Computed values

Ag_4 on NH-terminated TiN(111), NH filling every site of the next N layer, minimum-energy piled-up or vertical arrangement | r²SCAN+rVV10 (remark: an idealized termination) | shortest Ag-Ag distance within the cluster: 2.59 Å | shortest distance to a surface H atom: 2.29 Å | net Bader charge on the cluster: -0.02 e | net Hirshfeld spin moment on the cluster: 0.0 μB | adhesion energy against the free cluster frozen in this shape (positive if bound): 1.88 eV